First-principles data

* GdKSeS (space group P2/m): LDA+U+SOC electron band mass 0.48 mₑ
* C₁₈H₁₆N₄O₂ (space group P1̄), P = 4 GPa: r2SCAN+D3(BJ) calculated band-gap energy 1.6 eV
* PdV₂Ta₆ (space group Immm), uniaxial [010] strain of +1.5%: BEEF-vdW calculated band-gap energy 0.0 eV
* Bi₂Si₃S₉ (space group P6₃/m): r2SCAN+D3(BJ) ΔEf -0.6 eV atom⁻¹
* Mn₃N₂ (manganese(II) nitride) (space group I4/mmm): r²SCAN (remark: not the ground state) magnetization M 1.8 μB/atom
* MgSnO₃ (magnesium metastannate) (space group P4mm), in the MgTiO₃ lattice: rev-vdW-DF2 calculated band-gap energy 1.6 eV; vs measured: MgSnO3 (phase not stated): optical gap 3.38 eV (film, direct allowed, spray-deposited from 1:1 Mg:Sn solution, annealed at 500 C, Tauc plot)
* BiNS₂F₆ (space group Cmmm), under +2.25% shear between [100] and [010]: revPBE0 calculated minimum direct energy gap 3.670 eV
* PtSnVSe₆ (space group Cm), AFM, alternating (110) planes: rVV10 ρ 6.615 g cm⁻³, average nearest-neighbor distance ⟨dNN⟩ 2.577 angstrom
* Ga3AlN2As2 (space group Pm): TASK density of states N(E) averaged over approximately EF ± 0.2 eV 0.081 states/eV per atom
* vacancy-ordered double perovskite Rb2SeBr6 (space group Fm-3m): HSE calculated band-gap energy 2.7 eV
* In2Al4PSb5 (space group P3m1): GGA-PBEsol cell volume per atom 29 Å³/atom
* CoTaSe₅ (space group Cmcm): rVV10 ΔEf -0.4 eV atom⁻¹
* CuScLu₂O₆ (space group P1̄): r²SCAN cell volume per atom 12 Å³/atom
* Al₂Zr₅C₃ (space group R3̄m), in the Ti₅Al₂C₃ lattice: r²SCAN density of states N(E) averaged over approximately EF ± 0.2 eV 0.432 states/eV per atom
* Ga4N3P (space group R3m): r2SCAN+rVV10 calculated band-gap energy 0.0 eV
* Ni₄Sc₂SiGeC₂ (space group Amm2): r2SCAN+rVV10 cell volume per atom 12 Å³/atom